First-principles data

Crystal & Symmetry & Case & Theory & Result \\
\hline
hexagonal C$_{3}$Re$_{4}$W & No. 194 & - & DFT-r2SCAN & compression modulus 416 GPa \\
orthorhombic LiO$_{4}$TiV & No. 74 & - & DFT-r2SCAN & magnetic moment 0.00 μ_B/atom \\
rhombohedral As$_{2}$Mg$_{2}$Se$_{2}$Sr$_{3}$ & No. 166 & (10$\bar{1}$7) slab & r2SCAN+rVV10 & γ$_{surf}$ 0.59 J m⁻² \\
trigonal O$_{6}$Zr$_{11}$ & No. 157 & - & DFT-r2SCAN & average volume per atom 15.9 A^3/atom \\
rhombohedral AlBe$_{3}$CuO$_{5}$ & No. 160 & - & DFT-r2SCAN & formation energy per atom -2.69 eV per atom \\
cubic CoMnRhSb & No. 216 & - & DFT-r2SCAN & compression modulus 173 GPa \\
rhombohedral FPb$_{26}$RbSe$_{26}$ & No. 160 & - & HSEsol & calculated VBM–CBM gap 0.80 eV \\
orthorhombic BeK$_{2}$MgP$_{2}$ & No. 72 & - & DFT-r2SCAN & density 2.16 g/cm3; formation energy ΔE$_{cp}$ relative to the most competing phases 86 meV/atom; cohesive energy 2.95 eV per atom \\
monoclinic C$_{7}$Hf$_{4}$Sc$_{2}$Ta$_{2}$ & No. 12 & - & DFT-r2SCAN & average volume per atom 13.0 A^3/atom \\
monoclinic F$_{5}$YZn & No. 15 & - & DFT-r2SCAN & density 4.08 g/cm3; formation energy ΔE$_{cp}$ relative to the most competing phases 65 meV/atom; cohesive energy 5.04 eV per atom \\
hexagonal Mo$_{5}$N$_{9}$ & No. 187 & (0001) slab, slab: large & DFT-r2SCAN & E$_{ads}$(F) from r2SCAN 1.18 eV \\
monoclinic Al$_{3}$Cu$_{4}$Te$_{7}$ & No. 5 & - & DFT-r2SCAN & average volume per atom 27.1 A^3/atom \\
orthorhombic CaCdFeGaO$_{5}$ & No. 19 & - & r2SCAN+U & density 5.42 g/cm3; formation energy ΔE$_{cp}$ relative to the most competing phases 17 meV/atom \\
B5CN4 & Pmma & (102) surface & DFT-r2SCAN & work function Φ 4.79 eV \\
orthorhombic AsCuRh & No. 62 & - & DFT-HSE06 & density 9.10 g/cm3; formation energy ΔE$_{cp}$ relative to the most competing phases 111 meV/atom \\
orthorhombic Mo$_{2}$NiPt$_{3}$ & No. 59 & - & DFT-r2SCAN & compression modulus 283 GPa \\